(0 0 1)-oriented CsAlSe₂ surface [C2/c, no. 15], 5.5 Å thick layer
functional: HSE06
avg. NN distance r_NN: 2.631 angstrom
height difference between the highest and lowest nuclei in the film: 3.730 angstrom
minimum nearest-neighbour distance: 2.208 angstrom

LiZrPdAl [F-43m], Hf substituting for Zr, 1 in 8
functional: r2SCAN+SOC
substitution energy E_sub: 0.16 eV

CoNi₃Cu₄ [P-4m2, no. 115], Fe(Co) defect, 1 of 4 replaced
functional: PET-OMat-S (machine-learned potential)
substitution energy E_sub: -0.29 eV

Pt₄CuAg [I-4m2, no. 119]
functional: optB86b-vdW
remark: doubtful
electronic density of states near the Fermi level (within about 0.4 eV): 0.407 states/eV per atom